Calculated properties

Calculations on nitronium nitrate (N2O5) in P63/mmc (no spin) with r2SCAN+rVV10 yield an E_form of -0.18 eV atom⁻¹. When N2O5 (solid, P63/mmc) is measured, the formation enthalpy is -43.1 kJ/mol (298 K).
With DFT-r2SCAN, we obtain for Mn2Fe6H in #225 an E_form of 0.09 eV atom⁻¹.